First-principles data

AlNb₂HfC₂ (P6₃/mmc, No. 194) | HSE06 | density of states within about 0.4 eV of the Fermi energy 0.241 states/eV per atom | shear modulus (VRH average) 147.8 GPa | E_VRH 358.1 GPa | C11 406.8 GPa | C12 103.1 GPa | C13 123.1 GPa
Ba2SrCa (P4mm), neutral Ba interstitial, 32-atom cell | SCAN+rVV10 | density of states within about 0.4 eV of the Fermi energy 1.328 states/eV per atom
Ni₂Pd₂GeSi (P4mm, No. 99) | r²SCAN+rVV10 | density of states within about 0.4 eV of the Fermi energy 0.190 states/eV per atom
Cr3Si-type trimolybdenum silicide, Ti at the Si position (Ti(Si)), 1 out of 8 | HSE06 | density of states within about 0.4 eV of the Fermi energy 0.409 states/eV per atom
HfZrNb2N4 (P-1) | r2SCAN | density of states within about 0.4 eV of the Fermi energy 0.254 states/eV per atom
Al₄Ba₂Si₃Ge (C222, No. 21), Sn at the Si position (Sn(Si)) (5-fold site), 1 out of 9 | r²SCAN+SOC | density of states within about 0.4 eV of the Fermi energy 0.305 states/eV per atom
Ga₂Ru₂YB (P4/mmm, No. 123) | HSE06 | density of states within about 0.4 eV of the Fermi energy 0.261 states/eV per atom
Ga₄Pt₅Ba₂ (Fmmm, No. 69), neutral vacant Pt site (Va(Pt)) (site 2 of 3), simulation box of 33 atoms | SOGGA | density of states within about 0.4 eV of the Fermi energy 0.428 states/eV per atom
Mn5Si3-type Y₅Si₃ | r²SCAN-L | density of states within about 0.4 eV of the Fermi energy 0.600 states/eV per atom
NbAu6Ni (P4/mmm) | optB88-vdW | density of states within about 0.4 eV of the Fermi energy 1.248 states/eV per atom | spin polarization ratio near the Fermi energy 1.45 % | highest spin moment of any atom 0.167 μ_B
VIn₂MgO₆ (R3, No. 146), neutral antisite Mg on the In sublattice (Mg(In)) (site 2 of 2), simulation box of 40 atoms | BLYP | density of states within about 0.4 eV of the Fermi energy 0.270 states/eV per atom | spin polarization ratio near the Fermi energy 79.42 % | net magnetic moment of the simulation cell (spin only) 2.999 μ_B | highest spin moment of any atom 0.848 μ_B
In5GaP2Sb4 (Cm), neutral Cu interstitial, 24-atom cell | HSE06 | density of states within about 0.4 eV of the Fermi energy 0.143 states/eV per atom
NiAs-type SnCu (P63/mmc), Sb substituting for Sn, 1 in 16 | HSE06 | density of states within about 0.4 eV of the Fermi energy 0.274 states/eV per atom
Sn₂Ge₅C (Pm, No. 6) | PBEsol | density of states within about 0.4 eV of the Fermi energy 0.188 states/eV per atom
Ag₃PdHf₂ (P4mm, No. 99), Cu at the Pd position (Cu(Pd)), 1 out of 4 | r2SCAN (remark: doubtful: the cells may be in different spin or electronic states, so their differences needn't come from the stated change) | density of states within about 0.4 eV of the Fermi energy 0.338 states/eV per atom
MgCoZn11 (P-1), Sn substituting for Zn (next to 1 Co, 2 Mg and 9 Zn), 1 in 22 | HSE06 | density of states within about 0.4 eV of the Fermi energy 0.258 states/eV per atom
Ni₈LaP₂ (C2/m, No. 12), neutral vacant Ni site (Va(Ni)) (next to 9 Ni and 2 P), simulation box of 33 atoms | rMS-RPBEl | density of states within about 0.4 eV of the Fermi energy 0.781 states/eV per atom
VTiO₄ (Pmc2₁, No. 26) | PBEsol | density of states within about 0.4 eV of the Fermi energy 0.244 states/eV per atom | spin polarization ratio near the Fermi energy 67.40 % | highest spin moment of any atom 0.776 μ_B
AuRh₂Mg₈ (P-1, No. 2), neutral H interstitial (Hᵢ), simulation box of 33 atoms | HSE06 | density of states within about 0.4 eV of the Fermi energy 0.275 states/eV per atom
6R-TaS2 (R3m) | LAK (remark: doubtful: a reported test of magnetic order or of stability may not show what is said of it) | density of states within about 0.4 eV of the Fermi energy 0.499 states/eV per atom
Zr₂YN₃ (I4/mmm, No. 139) | LDA | density of states within about 0.4 eV of the Fermi energy 0.268 states/eV per atom
Ti3NbGe5Si3 (P2) | MS-B86bl | density of states within about 0.4 eV of the Fermi energy 0.308 states/eV per atom
Al₃Pt₂Ir (Fmmm, No. 69) | LDA | density of states within about 0.4 eV of the Fermi energy 0.228 states/eV per atom
Hf8Ni3Ge (P422) | r2SCAN (remark: doubtful) | density of states within about 0.4 eV of the Fermi energy 1.060 states/eV per atom